{"compound": "w-GaN(0001) capacitor with NbO2-terminated SrNbO3(001) electrodes under short-circuit boundary conditions", "system": "8 cation planes (monodomain), cubic-perovskite SrNbO3 electrodes strained to the film", "method": "RPBE on r2SCAN+rVV10 geometries", "remark": "the same calculation in HSE06 missed its lab check; an interface reacted; sensitive to the k-mesh; in GaN, electron barriers came out too high and hole barriers too low", "n-type SBH (polarization away from the interface) [eV]": 0.60, "E_C − E_F at the interface that the polarisation points towards [eV]": 0.78, "hole injection barrier at the electrode from which the polarization points away [eV]": 1.42, "E_F − E_V at the interface that the polarisation points towards [eV]": 1.23}
{"compound": "cubic BN", "space_group": "#216", "system": "Ni interstitial, in the most stable geometry along its diffusion pathway", "method": "GGA-PBEsol", "remark": "a rival form or path lies close; not checked against measurements", "defect relaxation volume in charge state +2 at E_F = E_VBM [Å³]": 14.2, "relaxation volume ΔV_rel of the +2 charge state, Fermi energy at the conduction band edge [Å³]": 15.1}
{"compound": "perovskite SrTiO3 with 1 Na for Sr and 1 Nb for Ti in 8 formula units", "system": "one quasi-random cell, stress-free, space group Cm, pseudocubic axes a ≤ b ≤ c, single domain at 0 K and fixed strain", "method": "GGA-PBEsol", "remark": "the same calculation in r2SCAN+rVV10 missed its lab check; seems to include a switch that may be irreversible; the cell is polar, so this may be a frozen ferroelectric's response; omits the quantum motion that keeps real SrTiO3 non-polar", "dielectric constant along c between fields of ±1 MV/cm": 244, "field-induced polarization at 1 MV/cm along c (stiffer field polarity) [μC cm⁻²]": 9.18, "energy storage density at 1 MV/cm in the stiffer direction along the c axis [J/cm³]": 4.09, "induced dipole moment per unit volume at 1 MV/cm along +c or −c, whichever is dielectrically softer [μC cm⁻²]": 33.80, "ESD at 1 MV/cm (along c, softer polarity) [J/cm³]": 8.53}
{"compound": "Pt(111)/w-Al0.67Sc0.33N(0001)/Pt(111) capacitor in short circuit", "system": "8 cation planes, ordered alloy with zigzag chains of the minority cation, fcc Pt strained to the film, abrupt single-domain model, first metal plane of the top electrode replaced by Mo, polarization pointing away from the top interface", "method": "TASK on r2SCAN+rVV10 geometries", "remark": "the same calculation in HSE06 missed its lab check; an electrode reconstructed", "n-type SBH (polarization away from the interface) [eV]": 1.10, "E_C − E_F at the interface that the polarisation points towards [eV]": 2.76, "hole injection barrier at the electrode from which the polarization points away [eV]": 2.96, "E_F − E_V at the interface that the polarisation points towards [eV]": 1.30}
{"compound": "monoclinic HfO2", "space_group": "#14", "system": "Lu-F pair (Lu_Hf–F_O), charge -1, spin 1/2, on the O site with 3 Hf at a mean 2.08 Å, about C1 symmetry, nucleus: Hf with 7 O at 2.04 to 2.24 Å, 3.53 Å from the atom with the most spin", "method": "r2SCAN on HSE06 geometries", "atomic spin population (Voronoi partitioning) [electrons]": 0.012}
{"compound": "baddeleyite (ZrO2)", "system": "S-for-O substitution, charge -1, spin 1/2, on the O site with 3 Zr at a mean 2.09 Å, about C1 symmetry, nucleus: Zr with 7 O at 2.03 to 2.32 Å, 4.0 Å from the atom with the most spin", "method": "DD-PBE0 on HSE06 geometries", "remark": "hardly checked against measurements for such a metal; much of the isotropic part may be the PAW potential's error; the isotropic part is numerically unsure by about 3 MHz; the orbital term is left out, and may be large; the isotropic part lacks core polarization", "isotropic hyperfine parameter a for zirconium-91 [MHz]": 4.38}
{"compound": "amorphous Ga-Zn oxide (Ga:Zn = 1:1)", "system": "Zn atom (bonded to 4 O; 3.75 Å from the defect) at interstitial H (charge +1; as a hydroxyl; nearest metals Ga at 2.3 Å, Ga at 2.3 Å, Zn at 2.4 Å, Ga at 2.7 Å and Zn at 3.0 Å)", "method": "LAK on r2SCAN geometries", "remark": "such values missed their lab check; a learned potential made the glass; includes a lasting rearrangement of the glass", "nuclear quadrupole coupling constant C_Q of ⁶⁷Zn [MHz]": 20.3}
{"compound": "surface reaction HCOOH(ads) → COOH(ads) + H(ads) on Cp-covered Ir(211) (1.6 Cp nm⁻²)", "system": "cell cross-section 1.82 nm^2", "method": "harmonic transition-state theory on r2SCAN+rVV10//rev-vdW-DF2", "remark": "the same calculation in rev-vdW-DF2 missed its lab check on clean surfaces' barriers", "decadic logarithm of the forward rate coefficient in s⁻¹ at 200 °C": 11.7, "decadic logarithm of the forward rate coefficient in s⁻¹ at 300 °C": 11.9, "decadic logarithm of the forward rate coefficient in s⁻¹ at 400 °C": 12.0, "log₁₀(k_−1/s⁻¹), reverse step, per site with θ = 1 for each reacting adsorbate, T = 300 °C": 0.4}
{"compound": "elementary step *CH3CH2CH3 → *CH3CHCH3 + *H on the Ni/Si-terminated (010) facet of NiSi in the cell setting with b < a < c", "method": "rev-vdW-DF2", "length of the breaking C-H bond in the transition state [angstrom]": 1.46, "ν_imag of the transition state (magnitude, slab frozen) [cm⁻¹]": 1344, "transition-state net Bader charge of the adsorbate [e]": -0.30, "ΔZPE‡ (forward) [eV]": -0.18}
{"compound": "hydroxylated rutile SnO2(110), with 4.7 terminal OH and 4.7 bridging OH per nm²", "system": "reaction OH* + AcOH → OAc* + H2O (surface group's replacement), 1.29 nm² cell", "method": "transition-state theory on RPBE//r2SCAN+rVV10", "remark": "not checked against measurements; sensitive to the slab's thickness", "log10 r (r in s⁻¹ per free site), from the gas phase at 1 Torr and 100 °C": -17.7, "log10 r (r in s⁻¹ per free site), from the gas phase at 1 Torr and 200 °C": -14.0, "log10 r (r in s⁻¹ per free site), from the gas phase at 1 Torr and 300 °C": -11.6, "log10 r (r in s⁻¹ per free site), from the gas phase at 1 Torr and 400 °C": -9.9}
{"compound": "GaAs", "system": "Ga-B pair (Ga_As–B_Ga), ground-state structure at each charge state q", "method": "HSE06", "remark": "the spin is unsure; it may have changed its form; a charge isn't stable at this strain", "defect level (+1/0) above E_v with -2% biaxial strain in the (001) plane, in the energetically preferred orientation [eV]": -0.010}
{"compound": "boundary diffusion of C along the commensurate (coincidence) Ir(111)/3C-SiC(111) interface, Si termination", "system": "4:3 surface unit cells, twist angle 30°, in-plane strain in SiC of 1.9% and 1.9%", "method": "GGA-PBEsol", "remark": "the same calculation in r2SCAN missed its lab check; an idealized interface", "E_m of interstitial C along [-101] [eV]": 1.42, "E_m of interstitial C along [1-21] [eV]": 1.42}
{"compound": "gas-phase proton-transfer reaction Ir(CH3O)F5 + CH3OH → Ir(CH3O)2F4 + HF", "method": "PW6B95-D3(BJ) on a saddle from the learned potential OrbMol-v2", "remark": "not checked against measurements; DFT didn't confirm this saddle; strong spin-orbit coupling is left out", "transition-state electronic energy relative to the separated reactants (quartet path, step 1 of 2) [kJ/mol]": -5.9}
{"compound": "a bilayer of SnSSe (S-Sn-Se from the bottom) on ZrSe2 in AbC CbA stacking", "system": "sites lettered from the bottom, anions in capitals, strained to a common lattice", "method": "LDA", "remark": "not checked against measurements; rough, as the gap is nearly or fully closed", "total energy minus that of the AbC AcB-stacked structure [meV per unit cell]": 83.06, "perpendicular distance between facing atomic planes of neighbouring layers [angstrom]": 3.490, "ΔV (top vacuum − bottom vacuum) [mV]": 276.6}
{"compound": "the reactant complex of the gas-phase ligand exchange GeCl3CH3 + Al(CH3)3 → GeCl2(CH3)2 + Al(CH3)2Cl", "system": "singlet", "method": "PBE0-D3(BJ)//ωB97X-D3(BJ)", "remark": "not checked against measurements", "H(298 K) − ΣH(free reactants, 298 K) [kJ/mol]": -28.1}
{"compound": "gas-phase ligand-exchange reaction GeH4 + TiCl4 → GeH3Cl + TiHCl3", "method": "ωB97X-D3(BJ)", "reacting Ge-H bond length in reactant 1 [angstrom]": 1.53, "Mayer bond order of the reacting Ge-H bond in the first reactant": 0.96, "q(Ge) (Hirshfeld, reactant 1) [e]": 0.24, "d(Ti–Cl) of the reacting bond in the second reactant [angstrom]": 2.16, "MBO(Ti–Cl) for the reacting bond in the second reactant": 1.20, "charge on the titanium centre in the second reactant by Hirshfeld partitioning [e]": 0.42}
{"compound": "amorphous In-Zn mixed oxide with a molar In-to-Zn ratio of 1:5", "system": "Zn atom (bonded to 5 O at 2.00 to 2.16 Å), undefected host, quenched structure no. 3", "method": "HSE06 on r2SCAN geometries", "remark": "such values missed their lab check; a learned potential made the glass", "nuclear quadrupole coupling constant C_Q of ⁶⁷Zn [MHz]": 19.2}
{"compound": "zinc blende ZnS", "system": "B-for-S substitution", "method": "r2SCAN with HSE06 band edges", "remark": "such peaks were too low in GaN", "emission peak energy for radiative electron capture in charge state 0 [eV]": 1.22}
{"compound": "orthorhombic RhSi", "space_group": "#62", "system": "Co-for-Si substitution, chemical potentials bounded by the elemental phases or spontaneous vacancy formation, competing compounds not considered", "method": "RPBE on r2SCAN geometries", "remark": "not checked against measurements", "solution energy of Co under Rh-rich conditions, relative to bulk Co [eV]": 1.21, "solution energy of Co under Si-rich conditions, relative to bulk Co [eV]": 2.79}
{"compound": "anatase-phase TiO2/SiO2 superlattice with (100) interfaces", "system": "3 and 1 cation planes in turn, stress-free, space group Pmma", "method": "r2SCAN+rVV10", "remark": "not checked against measurements", "effective coordination number of Si": 5.8, "largest silicon shift from the ideal position [angstrom]": 0.10, "largest oxygen shift from the ideal position [angstrom]": 0.25}
{"compound": "α-cristobalite SiO2(101) with 4.9 single silanols per nm²", "system": "band of the antisymmetric Hf-Cl stretch of Cl bonded to Hf (mixed with the torsion of OH bonded to Si; one mode per cell) at the reacting site before the step O-HfCl3* + H → O-HfCl2* + HCl (earlier: HfCl4 binds at O-H and loses Cl as HCl), 1.6 nm² cell", "method": "GGA-PBEsol", "remark": "such values missed their lab check in r2SCAN+rVV10; less sure, as it couples to atoms that were held", "wave number (harmonic) [cm⁻¹]": 368}
{"compound": "the gas-phase protolysis SiBr3NH2 + NH3 → SiBr2(NH2)2 + HBr", "method": "transition-state theory with Eckart tunneling on CCSD(T)//ωB97X-D3(BJ)", "remark": "the same calculation in ωB97M-V missed its lab check on rates; its basis overbinds saddles with such heavy atoms, so the barrier is probably too low", "log10 of the bimolecular rate constant in cm³/(molecule·s) at 100 °C (high-pressure limit)": -17.7, "log10 of the bimolecular rate constant in cm³/(molecule·s) at 200 °C (high-pressure limit)": -17.0, "log10 of the bimolecular rate constant in cm³/(molecule·s) at 300 °C (high-pressure limit)": -16.5, "log10 of the bimolecular rate constant in cm³/(molecule·s) at 400 °C (high-pressure limit)": -16.1}
{"compound": "clean (110) surface of molybdenum", "system": "one impact of a neutral 50 eV Ar atom, incidence angle 75° from the surface normal, impact parameters 1.83 and 1.43 Å to two top-layer Mo atoms, slab at 0 K", "method": "r2SCAN molecular dynamics", "remark": "one trajectory, not a mean", "largest depth attained by Ar along the inward normal from the uppermost host atom (negative above it) [angstrom]": -1.73, "closest approach d_min of the incident particle to any Mo atom [angstrom]": 1.98, "highest recoil energy among the slab's molybdenum atoms [eV]": 0.58}
{"compound": "Te_Se adjacent to V_Se in the same Se plane, free-standing 2H-WSe2 single layer", "method": "r2SCAN+rVV10+SOC", "remark": "such values missed their lab check", "acceptor level (0/-) above E_v [eV]": 1.26, "acceptor level (0/-) below E_c [eV]": 0.15, "(0/-1) charge transition level relative to the vacuum level [eV]": -3.83}